Computed values

manganese cobalt gallium silicide (Mn3Co3GaSi) (space group No. 99) / optB86b-vdW / magnetization M 1.09 μB/atom
BaPbZrRuO6 (space group P4mm) / GGA-PBE / magnetization M 0.22 μB/atom
vanadium tantalum oxide (VTaO4) (space group No. 115), under 2.5 GPa pressure / r²SCAN+rVV10 / magnetization M 0.33 μB/atom
intermetallic SmPd2Ga2 (space group No. 139), biaxial ε_∥ = +2%, (110) plane / LDA (VWN) / magnetization M 1.20 μB/atom
intermetallic CoCu2 (space group No. 12), constrained to the PtCu2 lattice / GGA-PBEsol / magnetization M 0.58 μB/atom
Cr2SeTe (space group No. 156), constrained to the Mn2SeTe lattice / GGA-PBE / magnetization M 0.00 μB/atom
terbium bismuth oxide (Tb2BiO2) (space group No. 139), biaxial ε_∥ = -1.5%, (100) plane / WC / magnetization M 2.38 μB/atom
WMo2VSe8 (space group P-6m2), +0.5% biaxial strain in the (0001) plane / rVV10 / magnetization M 0.07 μB/atom
vanadium dioxide (space group No. 74), FM ordering / r²SCAN / magnetization M 0.33 μB/atom
niobium vanadium selenide (NbVSe4) (space group No. 65) / LDA (remark: not the ground state) / magnetization M 0.20 μB/atom
La2MoN2O2 (space group No. 187) / LDA / magnetization M 0.10 μB/atom
magnesium cobalt fluoride (Mg2CoF6) (space group No. 163) / r²SCAN / magnetization M 0.33 μB/atom